Simulation summary

MgLa2O4 (I4/mmm) by GGA-PBEsol -> electron effective mass 0.55 m₀